Simulation summary

[r2SCAN] 6H-BaTcO3 (P63/mmc): average on-site force constant of Ba = 97 N/m, average on-site force constant of Tc = 430 N/m, average on-site force constant of O = 181 N/m
[r2SCAN] Rb3P6N11 (No. 213): average on-site force constant of Rb = 38 N/m, average on-site force constant of P = 786 N/m, average on-site force constant of N = 452 N/m
[r2SCAN] YAlIrO6 (No. 163): average on-site force constant of Y = 163 N/m, average on-site force constant of Al = 288 N/m, average on-site force constant of Ir = 792 N/m, average on-site force constant of O = 236 N/m
[r2SCAN] lithium niobite (No. 160): average on-site force constant of Li = 49 N/m, average on-site force constant of Nb = 555 N/m, average on-site force constant of O = 214 N/m
[r2SCAN] magnesium selenate (No. 63): average on-site force constant of Mg = 145 N/m, average on-site force constant of Se = 985 N/m, average on-site force constant of O = 287 N/m
[r2SCAN] Sc6Rh7Al16 (No. 225): average on-site force constant of Sc = 95 N/m, average on-site force constant of Rh = 149 N/m, average on-site force constant of Al = 139 N/m
[r2SCAN] manganese hexacyanoosmate(II) (No. 162): average on-site force constant of Mn = 97 N/m, average on-site force constant of Os = 632 N/m, average on-site force constant of C = 696 N/m, average on-site force constant of N = 592 N/m
[r2SCAN+rVV10] BaSiS3 (No. 15): average on-site force constant of Ba = 64 N/m, average on-site force constant of Si = 311 N/m, average on-site force constant of S = 142 N/m
[r2SCAN] ThAgPO (No. 129): average on-site force constant of Th = 196 N/m, average on-site force constant of Ag = 76 N/m, average on-site force constant of P = 110 N/m, average on-site force constant of O = 137 N/m
[r2SCAN] Ag2BeSiSe4 (No. 82): average on-site force constant of Ag = 47 N/m, average on-site force constant of Be = 105 N/m, average on-site force constant of Si = 232 N/m, average on-site force constant of Se = 142 N/m
[r2SCAN+U] K2Co(H2P2O7)2·2H2O (No. 2): average on-site force constant of K = 30 N/m, average on-site force constant of Co = 185 N/m, average on-site force constant of H = 217 N/m, average on-site force constant of P = 1044 N/m, average on-site force constant of O = 413 N/m
[r2SCAN+rVV10] ordered FeTe0.25Se0.75 (No. 38): average on-site force constant of Fe = 134 N/m, average on-site force constant of Te = 129 N/m, average on-site force constant of Se = 130 N/m
[r2SCAN] potassium plumbate (No. 62): average on-site force constant of K = 43 N/m, average on-site force constant of Pb = 343 N/m, average on-site force constant of O = 130 N/m
[r2SCAN+rVV10] ZrGeSe3S (No. 36): average on-site force constant of Zr = 223 N/m, average on-site force constant of Ge = 158 N/m, average on-site force constant of Se = 129 N/m, average on-site force constant of S = 137 N/m
[r2SCAN] KScS2 (R-3m): average on-site force constant of K = 44 N/m, average on-site force constant of Sc = 125 N/m, average on-site force constant of S = 105 N/m
[r2SCAN+U] iron oxyfluoride (No. 62): average on-site force constant of Fe = 285 N/m, average on-site force constant of O = 235 N/m, average on-site force constant of F = 108 N/m
[r2SCAN] Nb5Ge3 (No. 140): average on-site force constant of Nb = 198 N/m, average on-site force constant of Ge = 211 N/m
[r2SCAN+rVV10] ordered InAs0.25P0.75 (No. 215): average on-site force constant of In = 141 N/m, average on-site force constant of As = 166 N/m, average on-site force constant of P = 163 N/m
[r2SCAN] caesium tetrafluorobromate (No. 71): average on-site force constant of Cs = 30 N/m, average on-site force constant of Br = 364 N/m, average on-site force constant of F = 89 N/m
[r2SCAN+rVV10] ZnGeF4 (P-1): average on-site force constant of Zn = 179 N/m, average on-site force constant of Ge = 206 N/m, average on-site force constant of F = 109 N/m
[r2SCAN+rVV10] Cs3As2Cl9 (No. 164): average on-site force constant of Cs = 26 N/m, average on-site force constant of As = 143 N/m, average on-site force constant of Cl = 53 N/m
[r2SCAN+rVV10] Cs2NiP2S6 (No. 14): average on-site force constant of Cs = 26 N/m, average on-site force constant of Ni = 88 N/m, average on-site force constant of P = 396 N/m, average on-site force constant of S = 147 N/m
[r2SCAN+rVV10] ordered HgGe0.5Si0.5As2 (No. 82): average on-site force constant of Hg = 78 N/m, average on-site force constant of Ge = 174 N/m, average on-site force constant of Si = 193 N/m, average on-site force constant of As = 161 N/m
[r2SCAN] higher manganese silicide Mn4Si7: average on-site force constant of Mn = 322 N/m, average on-site force constant of Si = 205 N/m